First-principles data

monoclinic C3H6N8O (space group P21/c, no. 14); r2SCAN+D3(BJ); min. N–1NN distance 1.022 Å; maximum distance from N to its first-shell neighbors 1.387 Å